{"compound": "H interstitial in amorphous In-Ga-Zn-O (In:Ga:Zn = 2:1:1)", "system": "mean over 4 sites with 1 In + 1 Ga around the site", "method": "HSE06", "remark": "a learned potential made the glass; probably too shallow; leaves out levels buried in the valence band", "filled Kohn-Sham level of H relative to the conduction band minimum (charge -1) [eV]": -2.04}